Computed values

- CsHf8Ta8C8P4Se8 in P-6m2, #187: r2SCAN magnetic moment 0.00 Bohr magnetons per atom
- YAl2Ge2 in P-3m1, #164, (0001) surface: r2SCAN WF 4.13 eV
- BaSiN2 in R3, #146: r2SCAN density ρ 4.98 g/cm3, energy above the convex hull of competing phases 295 meV atom⁻¹, energy of cohesion 5.15 eV atom⁻¹
- Mg3Pd20Si6 in Fm-3m, #225: r2SCAN density ρ 8.98 g/cm3, energy above the convex hull of competing phases 6 meV atom⁻¹, energy of cohesion 4.63 eV atom⁻¹, total density of states (TDOS) at E_F 0.36 per eV per atom